Simulation summary

Ta$_{3}$B$_{4}$ (Immm), B/Ta site exchange, charge: 0 | r2SCAN meta-GGA (remark: ends as another defect, in which an exchanged atom lies far from the site that it was given) | energy to exchange two nearby atoms 8.84 eV
antiperovskite MgNi$_{3}$C, Mg/Ni site exchange, charge: 0 | r2SCAN meta-GGA | energy to exchange two nearby atoms 1.88 eV
zeta-dimanganese nitride, Mn/N site exchange, charge: 0 | r2SCAN meta-GGA (remark: ends as another defect, in which an exchanged atom lies far from the site that it was given) | energy to exchange two nearby atoms 4.70 eV
SrCu$_{2}$O$_{2}$ (I4$_{1}$/amd), Cu/Sr site exchange, charge: 0 | r2SCAN meta-GGA (remark: ends as another defect, in which an exchanged atom lies far from the site that it was given) | energy to exchange two nearby atoms 2.07 eV